First-principles data

Sc2NiGeSi (C2/m), (001)-oriented surface, terminated by Sc over Ge by r²SCAN -> electron work function 3.58 eV
Eu2BiS4 (Pnma), (100) surface, ending in Eu over S by r²SCAN -> electron work function 4.31 eV
Nb4SnC2P (P-6m2), (10-10)-oriented surface, terminated by Sn (out of Nb2Sn) over 2 Nb (out of Nb2P) and 2 C by r²SCAN -> electron work function 3.75 eV
Ti3Fe2Ga3 (P-62m), (11-20)-oriented surface, terminated by 2 Ti over Ga by r²SCAN -> electron work function 3.77 eV
La3Ni4Ga2 (C2/m), (010)-oriented surface, terminated by La3Ni4Ga2 over La3Ni4Ga2 by r²SCAN -> electron work function 3.13 eV
Ba8IrPt2Au (Cmmm), (010)-oriented surface, terminated by Ba over Ba and Ba4IrPt2Au by r²SCAN -> electron work function 2.49 eV
SrAu2Ge2 (I4/mmm), (001)-oriented surface, terminated by Sr over Ge by r²SCAN -> electron work function 2.13 eV
Ca4MgRh (C2/c), (010)-oriented surface, terminated by 2 Ca over Mg by r²SCAN -> electron work function 2.91 eV
LaNi2Al3 (Cmcm), (111)-oriented surface, terminated by NiAl2 over Al by r²SCAN -> electron work function 4.36 eV
Pd5AuGe (P4/mmm), (001)-oriented surface, terminated by 2 Pd over Ge by r²SCAN -> electron work function 4.85 eV
Ta8Fe (I4/mmm), (101) surface, ending in 3 Ta over Ta2Fe by r²SCAN -> electron work function 3.76 eV
xifengite (Fe5Si3), (0001)-oriented surface, terminated by Fe3Si3 over 2 Fe by r²SCAN -> electron work function 4.53 eV
LaCu3Ru4O12 (Im-3), (100) surface, ending in LaCu3O4 over 2 O by r²SCAN -> electron work function 3.54 eV
SrCaPt (Pnma), (001)-oriented surface, terminated by Sr over Pt by r²SCAN -> electron work function 2.53 eV
RuIr3O8 (Immm), (011)-oriented surface, terminated by 2 O over RuIr by r²SCAN -> electron work function 5.81 eV
LaOs2B2 (Fddd), (001)-oriented surface, terminated by Os over LaB2 by r²SCAN -> electron work function 3.58 eV
YRhIr (Imma), (011)-oriented surface, terminated by Y over RhIr2 by r²SCAN -> electron work function 2.13 eV
Pt2CuAl (P4/mmm), (111)-oriented surface, terminated by Pt2CuAl over Pt2CuAl by r²SCAN -> electron work function 5.09 eV
Sc2FeZnC (P4/mmm), (001)-oriented surface, terminated by FeZn over Sc2C by r²SCAN -> electron work function 4.16 eV
Ca3GeN (Pm-3m), (100) surface, ending in CaGe over Ca2N by r²SCAN -> electron work function 3.38 eV
Bi2Ge3Te6 (R3m), (01-18)-oriented surface, terminated by Ge over Te, Te, Ge, Te and Ge by r²SCAN+rVV10 -> electron work function 4.70 eV
Er5Ge3C (P63/mcm), (10-11) surface, ending in Er over ErGe by r²SCAN -> electron work function 3.03 eV
Zr5C4O (R-3m), (10-11)-oriented surface, terminated by Zr over O and C by r²SCAN -> electron work function 3.68 eV
V10Mn (C2/m), (010)-oriented surface, terminated by V10Mn over V10Mn by r²SCAN -> electron work function 4.68 eV